When EuCa2SbO6 in No. 7 is calculated with r²SCAN, the mean Bader charge on calcium atoms is 1.59 e, the mean Bader charge on europium atoms is 2.09 e, the mean Bader charge on antimony atoms is 3.04 e and the mean Bader charge on oxygen atoms is -1.38 e. When Al5Au5La2 in No. 47 is calculated with r²SCAN, the mean Bader charge on lanthanum atoms is 1.58 e, the mean Bader charge on gold atoms is -1.72 e and the mean Bader charge on aluminum atoms is 1.09 e. When Co3YGe2 in No. 191 is calculated with r²SCAN, the mean Bader charge on yttrium atoms is 1.73 e, the mean Bader charge on cobalt atoms is -0.40 e and the mean Bader charge on germanium atoms is -0.27 e. When SrKBr3 in No. 148 is calculated with r2SCAN+rVV10, the mean Bader charge on potassium atoms is 0.85 e, the mean Bader charge on strontium atoms is 1.59 e and the mean Bader charge on bromine atoms is -0.81 e.